Si(110) surface with every top-layer atom capped by a single H, recoil ejection of SiH from the surface, kick 25° from the outward normal at a random open azimuth to the group SiH as a whole, which has 3 Si-Si bonds to the surface and whose Si lies 1.22 Å below the highest atom, 1.25 nm² cell at 0 K, one trajectory after a recoil of 11.61 eV by r2SCAN molecular dynamics => kinetic energy of the SiH along the normal (at 7.28 fs) 8.50 eV, kinetic energy of the SiH along the normal (at 13.63 fs) 7.04 eV, kinetic energy of the SiH along the normal (at 21.46 fs) 5.36 eV, kinetic energy of the SiH along the normal (at 30.11 fs) 3.97 eV, kinetic energy of the SiH along the normal (at 40.53 fs) 3.06 eV, kinetic energy of the SiH along the normal (at 53.05 fs) 2.26 eV